Computed values

| compound | symmetry | system | functional | remark | result |
|---|---|---|---|---|---|
| Co7Ga3 | C2/m | (010) surface, 8.1 Å film | r2SCAN | - | surface energy 1.9 J/m² |
| FeCuBi2O6 | R3 | neutral O vacancy (3-fold site), 40-atom cell | r2SCAN | not the ground state; doubtful | total spin magnetic moment of the cell 14 Bohr magnetons; largest local magnetic moment (spin contribution) 3.732 Bohr magnetons |
| Y4Ni2AlGa | P4/mmm | - | LDA | - | calculated bandgap 0.0 eV |
| A15 CoV$_3$ | - | - | GAM | - | mean density of states in a window of roughly ±0.4 eV centred on E$_F$ 1.108 states/eV per atom |
| Al$_2$Ni | - | (100) slab, about 8 Å thick ({100} on the underlying tetragonal axes), with Ga for the outermost Al | LDA | doubtful | mean density of states in a window of roughly ±0.2 eV centred on E$_F$ 0.368 states/eV per atom |
| A15 Nb$_3$Sn | - | - | rMS-RPBEl | - | mean density of states in a window of roughly ±0.4 eV centred on E$_F$ 1.131 states/eV per atom |
| MgScRhZn | F-43m | Pd substituting for Rh, 1 in 8 | HSE06 | - | mean density of states in a window of roughly ±0.4 eV centred on E$_F$ 0.476 states/eV per atom |
| orthorhombic AlCa$_2$Ga$_3$Ni$_4$ | C222 | - | PBEsol | - | average volume per atom 16 A^3/atom |
| tetragonal AlCu$_2$LaMg | I$\bar{4}$m2 | - | HSEsol | - | calculated bandgap 0.0 eV |
| tetragonal Rh$_3$Ti$_4$W | P4/mmm | - | PET-MAD-S 1.6 (machine-learned potential) | - | average volume per atom 15 A^3/atom |
| tetragonal As$_4$PSn$_5$ | I4/mmm | (100) facet, 6.0 Å film | HSE06 | doubtful: it includes the strain energy of another functional's geometry | surface energy 0.6 J/m² |
| tetragonal AgAs$_2$PdSr | P4/nmm | (100) facet, 4.4 Å film | PET-OMat-S (machine-learned potential) | - | surface energy 0.6 J/m² |
| rhombohedral Hf$_5$N$_6$Ti | R32 | - | r2SCAN | - | mean density of states in a window of roughly ±0.4 eV centred on E$_F$ 0.269 states/eV per atom |
| monoclinic FeMn$_2$ | C2/c | - | MACE-MPA-0 (machine-learned potential) | - | bulk modulus K 254 GPa |
| monoclinic AgBaTe$_3$V | P2$_1$/m | (001) facet, 9.5 Å film | PET-OMat-S (machine-learned potential) | - | surface energy 0.2 J/m² |
| tetragonal Ag$_2$Pd$_9$Pt | P4/mmm | Zn at the Ag position ($\mathrm{Zn_{Ag}}$), 1 in 4 | r2SCAN | - | mean density of states in a window of roughly ±0.4 eV centred on E$_F$ 1.211 states/eV per atom |
| L12 InPt$_3$ | - | Sb at the In position ($\mathrm{Sb_{In}}$), 1 in 8 | r2SCAN | - | lattice constant a 4.017 Å; mean dopant-site bond length (CN = 12) 2.844 Å; relative variation of the volume per atom 0.185 % |
| Hf7TiC8 | C2/m | - | HSE06 | - | mean density of states in a window of roughly ±0.4 eV centred on E$_F$ 0.100 states/eV per atom |
| rhombohedral CdMg$_4$Te$_5$ | R3m | (11$\bar{2}$0) facet, 6.8 Å film | PBEsol | - | conduction band minimum below the vacuum level 3.5 eV |
| triclinic O$_2$SnZn | P$\bar{1}$ | (001) facet, 22.2 Å film | HSE06 | - | conduction band minimum below the vacuum level 3.4 eV |
| rhombohedral As$_4$PSe$_3$Y$_8$ | R$\bar{3}$m | neutral O interstitial ($\mathrm{O_{i}}$), 32-atom cell | LDA | - | mean density of states in a window of roughly ±0.4 eV centred on E$_F$ 0.232 states/eV per atom |
| trigonal Al$_3$Ir$_2$ | P$\bar{3}$m1 | neutral Ir vacancy ($\mathrm{V_{Ir}}$), 45-atom cell, Al-rich | optB88-vdW | doubtful: it includes the strain energy of another functional's geometry | formation energy -0.5 eV |
| monoclinic AuV | P2$_1$/m | (010) facet, 4.1 Å film | WC | - | mean density of states in a window of roughly ±0.2 eV centred on E$_F$ 0.554 states/eV per atom |
| Fe2PtNi | I-4m2 | - | r2SCAN | - | mean density of states in a window of roughly ±0.2 eV centred on E$_F$ 0.710 states/eV per atom; mean magnitude of the group velocity on the Fermi surface 3.499 10⁵ m/s; spin polarization around the Fermi energy -62.70 %; largest local magnetic moment (spin contribution) 3.058 Bohr magnetons |